[TASK] an O vacancy with added H near the interface of amorphous HfO2 on amorphous SiO2, 2.7 Å into the amorphous HfO2 from interface 1 (remark: one site in one model; a metastable level in HSE06; the glass itself may hold the carrier; includes a wider rearrangement of the stack; the same calculation in HSE06 missed its lab check): transition level above valence band of amorphous HfO2 (0/-1) = 4.46 eV
[r²SCAN+rVV10] GaN(0001), with NH2 on three in four of the top Ga atoms and NH3 on the rest, after replacing 8.6 NH2 per nm² by Cl, 1.05 nm² cell (remark: from a provisional projection; the polar slab has an unscreened field): mean ICOHP of the intact back bonds to N before the modification (surface Ga bonded to 1 Cl of the added atoms) = -5.71 eV, mean ICOHP of the intact back bonds to N after the modification (surface Ga bonded to 1 Cl of the added atoms) = -5.58 eV